DFT results

[PBEsol] single-layer In₂S₃ with an α-In₂Se₃-type structure, at -2% biaxial strain, uniform polarization reversal at fixed lattice (remark: not checked against measurements; rough): barrier out of a deeper well on the path = 101 meV per 5-atom cell